crystal & space group & case & theory & remark & result \\
\hline
amorphous InGaZnO_x (In/Ga/Zn molar ratio 3/1/1) & - & In atom (bonded to 6 O; 3.67 Å from the defect) (the lower in coupling of 2 such) at an O vacancy with one H 2.7 Å away (charge -1; as H on metal; the missing O was bonded to 2 In and 1 Ga; the metals nearest to the vacant site are In at 1.5 Å, Ga at 1.7 Å, In at 2.9 Å, Zn at 3.2 Å and In at 3.3 Å) & r2SCAN & such values missed their lab check, which had only other elements; a learned potential made the glass; metals trap two of the electrons, and in HSE06 such forms are almost never as stable as charge +1; includes a lasting rearrangement of the glass & ¹¹⁵In C_Q 156 MHz; quadrupolar asymmetry 0.43 \\
bare TiN(100) & - & F atom (bonded to C; one of 2 alike) of intact adsorbed CF3, coverage 0.86 per nm² & r²SCAN ΔSCF on r²SCAN+rVV10 geometries & its lab check passed, but had no case like this; the hole is probably overscreened in this small cell & BE(F 1s) relative to the Fermi edge with single-line experimental calibration 687.51 eV \\
RuTi & Pm$\bar{3}$m & vacancy-mediated Ni diffusion, on the Ru sublattice, in a pair with one Ru vacancy & r2SCAN & - & Bader atomic charge of nickel in the transition-state configuration -1.08 e; m_Ni at the TS 0.51 μ_B; defect relaxation volume in the saddle-point configuration -0.4 Å^3; nearest nickel-titanium distance at the transition state 2.57 Å; nearest nickel-ruthenium distance at the transition state 2.94 Å \\
GeSe with an amorphous structure & - & one H2O molecule, at one supercell's bottleneck, with a closest H–Se contact of 2.19 Å and its centre 1.66 Å from the nearest atom of the empty host & transition-state theory on r²SCAN+rVV10 & not checked against measurements; a learned potential made the glass; may hold only below about 10^4 Pa; a lower path may be missing; uncertain by an order of magnitude or more; a real film may be far more permeable & decimal logarithm of the permeability P (mol m⁻¹ s⁻¹ Pa⁻¹) of that simulation cell in the dilute-gas limit at 25 °C -29.6 \\
NH2NH adsorbed on Ru(10-15) precovered with 5.9 C2H5 per nm² & - & 1.35 nm² cell & RPBE//rev-vdW-DF2 & the same calculation in rev-vdW-DF2 missed its lab check on clean surfaces; the layer rearranges into a higher form than its reference, and a lower one may exist; the layer has a lower arrangement that the search missed; the search may have missed a lower arrangement of the layer & formation energy relative to NH$_3$(g) and H$_2$(g) 2.47 eV; E$_{ads}$ − E$_{ads}$(clean surface), positive if weaker 1.52 eV \\
an O vacancy with added H near the interface of amorphous Al2O3 on β-Ga2O3(-201) & - & 1.4 Å into the amorphous Al2O3 from interface 1 & HISS & one site in one model; a lower structure may be missing; the passivant doesn't stay bonded at the defect; its depth differs with its charge; not checked against measurements & passivation reaction energy (negative if exothermic) exchanging atoms with H2 molecules (Fermi level at mid-gap of β-Ga2O3) -1.94 eV \\
zircon-type ZrSiO$_4$ & - & $\mathrm{Pd_{i}}$ center & r2SCAN & this charge state isn't settled & d$_{NN}$(Pd–O) at q = +2 1.96 Å \\
gaseous As(NH2)(OtBu)2 & - & name: aminobis(tert-butoxy)arsine & ωB97X-D3(BJ) & - & Hirshfeld charge q(As) 0.39 e; stockholder (Hirshfeld) charge on the amido ligand -0.08 e; least positive Hirshfeld charge on one tert-butoxo ligand -0.16 e; most positive Hirshfeld charge on one tert-butoxo ligand -0.14 e \\
bare cubic TaN(100) & - & recoil ejection of N from the surface, kick 25° from the outward normal at a random open azimuth to the N atom, which has 5 N-Ta bonds to the surface and is outermost, 0.77 nm² cell at 0 K, one trajectory after a recoil of 10.02 eV & r²SCAN molecular dynamics & - & PE gain (t = 73.92 fs) 7.54 eV \\
O vacancy in the vicinity of the a-SiO$_2$/a-Y$_2$O$_3$ interface & - & 1.7 Å into the a-Y$_2$O$_3$ layer from interface 1, bonded to 4 Y, E$_F$ at E$_V$(a-Y$_2$O$_3$), reference: O$_2$ molecules & HISS & one site in one model; not checked against measurements & defect formation energy in charge state +1 2.29 eV; defect formation energy in charge state 0 6.76 eV \\
(10$\bar{1}$0) surface of AlN with one NH$_2$ bonded to each outermost aluminum atom and one H to each outermost nitrogen atom & - & etch step *Al + *NH2 + HCl(g) → *Al-Cl + NH3(g) (HCl turning NH2 into NH3; once the site has reacted with 1 HCl), A$_{cell}$ = 0.93 nm² & HSE06-D3(BJ)//r²SCAN+rVV10 & - & calculated electronic band gap of the thin slab prior to the step, with surface states included 4.63 eV; highest occupied orbital energy of the initial slab on the absolute vacuum scale -6.24 eV; E$_{LUMO}$ (slab, before reaction, vs. vacuum) -1.60 eV \\
zinc-blende ZnSe & F-43m & vacancy of Se, net spin 0 μB at charge +2 and 1 μB at charge +1 & r²SCAN + one-dimensional multiphonon theory with HSE06 coupling & one charge is never the lowest (negative U); one vibration describes it poorly; such values missed their lab check badly, and real capture can be far faster & hole capture cross section by direct multiphonon emission at 300 K for the defect in charge state +1 1e-18 cm² \\